Simulation summary

SnSiO4 (P-3m1)
functional: PBEsol
me*: 0.45 mₑ

Zn3P2 (trizinc diphosphide) (Ia-3)
functional: r2SCAN+D4+SOC
remark: doubtful
me*: 0.26 mₑ

NaCu3O2 (R-3m)
functional: PBE
me*: 2.28 mₑ

Al2BiSe4 (P4/nnc), in the unit cell of Ga2BiSe4
functional: LDA
me*: 0.41 mₑ

TiSi3Ge4 (P-43m)
functional: GFN1-xTB (tight binding)
remark: doubtful: the gap is so narrow that the bands may be inverted
me*: 1.19 mₑ

BiNbO4 (bismuth orthoniobate) (Cmmm)
functional: r2SCAN
me*: 0.60 mₑ

In5AlP6 (P-4m2), +2.4% [001] uniaxial strain
functional: WC
me*: 0.06 mₑ

NaZnCO3F (P-6m2)
functional: LDA
me*: 0.43 mₑ

SnSi3O8 (Fmm2), pressure: 3 GPa
functional: LDA
me*: 0.92 mₑ

LaScAl2O6 (R32)
functional: WC
me*: 2.16 mₑ

CsRbPb2I6 (P4/mmm)
functional: mBJ
me*: 0.20 mₑ

Si3Ge3N8 (R3), +1.5% [0001] uniaxial strain
functional: PBEsol
me*: 0.34 mₑ

NaAgCl2 (P3m1)
functional: PBE+SOC
me*: 0.40 mₑ

CaLa2TiO6 (P2_1/c), -0.75% [010] uniaxial strain
functional: LDA
me*: 1.50 mₑ

ZrGe5N8 (R-3m)
functional: r2SCAN
me*: 0.18 mₑ

In2BN3 (P6_3mc)
functional: mBJ
me*: 0.18 mₑ